In$_{2}$NAs (space group P$\bar{4}$m2) / GGA-PBEsol / cell volume per atom: 21.1 A^3/atom